Simulation summary

| compound | space group | system | method | energy gap Eg from HSE06 with a mixing parameter of 20% [eV] |
|---|---|---|---|---|
| Mo7MnBa7NaO32 | P-4 | share: 20 | HSE06 with 20% exact exchange | 2.33 |